Formula, Space group, Case, Functional, Surface energy [J/m2]
MnFe6Co, P4/mmm, (101) surface, r2SCAN meta-GGA, 2.56
wurtzite-derived beryllium silicon nitride, -, (120) facet, r2SCAN meta-GGA, 2.52